[r2SCAN+rVV10] Tl3NbS4 in I-43m, #217: volume = 28 Å³ per atom
[r2SCAN+rVV10] LiBiO2 in Ibam, #72: density = 7.35 g/cm³, energy above competing phases = -15 meV/atom, cohesive energy = 4.10 eV/atom
[r2SCAN+rVV10] ThCCl in C2/m, #12: volume = 22 Å³ per atom
[DFT (r2SCAN)] Ti2TaO6 in P42/mnm, #136: formation energy = -3.2 eV per atom
[DFT (r2SCAN)] BaCu3Si2 in C2/m: bulk modulus = 67 GPa
[r2SCAN+rVV10] CsNb6Te8 in P-3: volume = 25 Å³ per atom
[hybrid DFT (HSE06)] TlTeS in P1, #1: calculated least direct gap = 1.29 eV
[r2SCAN+rVV10] BaPt in R-3m, #166: bulk modulus = 25 GPa
[the study of a defect (r2SCAN+rVV10, against HSE06's band edges)] cubic RuO4, ruthenium-site chromium: defect's formation energy in mid-gap, under the growth that favours it = 1.39 eV
[hybrid DFT (HSE06)] CsGdMo2O8 in Pccm: calculated least direct gap = 5.07 eV
[DFT (r2SCAN)] Cs4K2CuSi2O8 in P42/mnm, #136: elongation of the equilibrium shape = 1, flatness of the equilibrium shape = 1.026, share of the equilibrium shape on its main form of face = 53 %, mean surface energy of the equilibrium shape = 0.35 J/m², formation energy of a 5 nm particle = -2.107 eV per atom, sphericity of the equilibrium shape = 0.89
[r2SCAN+rVV10] TiSeCl in P21/m, #11: net magnetic moment = 0.0 μB per atom
[r2SCAN+rVV10] CaIn2O4 in Fd-3m, #227: shear modulus = 40 GPa, Young's modulus = 109 GPa
[r2SCAN+rVV10] CuSbTe in C2/m, neutral Te vacancy, Te-rich: formation energy = 1.2 eV
[r2SCAN+rVV10, against HSE06's band edges] As2Te2S in R-3m, interstitial Cl (remark: relaxed again to a volume 8% larger than its try's): defect's donor level, below the conduction-band bottom = 0.39 eV, defect's acceptor level, above the valence-band top = 0.62 eV, defect's deepest level, from the nearer band edge = 0.39 eV
[HSEsol] Tl24Zn7SnCl40 in I-4m2: formation energy = -1.1 eV per atom
[DFT (r2SCAN)] Ca4Al6O12Te in I-43m, #217, neutral aluminum vacancy, in the aluminum-rich limit: formation energy = 12.9 eV
[DFT (r2SCAN)] Fe2Co3Si in Cmmm: volume = 11 Å³ per atom
[DFT (r2SCAN)] TiNiSi-type LaPtSn in Pnma, #62: mean energy of a set of vacancies = 1.55 eV
[DFT (r2SCAN)] CaZn5 in P6/mmm, #191, (0001)-oriented surface (remark: on the CaZn2 side of (0001), C next to Ca, H to Ca and Zn): barrier to splitting gaseous CH4 in r2SCAN = 1.855 eV, barrier to splitting adsorbed CH4 in r2SCAN = 1.97 eV, transition-state energy for splitting CH4 in r2SCAN = 1.86 eV
[DFT (r2SCAN)] Mn4Fe3Al in Pmmm, #47: calculated band gap = 0.0 eV
[r2SCAN+D4] Bi4TeSe2 in R-3m, #166: net magnetic moment = 0.0 μB per atom
[DFT (r2SCAN)] ScNi5 in P6/mmm, #191, (11-21)-oriented surface: work function = 4.4 eV
[DFT (r2SCAN)] Ag2MgGeTe4 in I-4, #82, neutral silver vacancy, in the silver-rich limit: formation energy = 0.6 eV